Computed values

Cu2Co3Ni3 (No. 166), external pressure of 20 GPa
functional: PBE
ΔV/V: -8.620 %

PdAgAuIn (No. 156)
functional: PBE
volume: 18.6 A^3/atom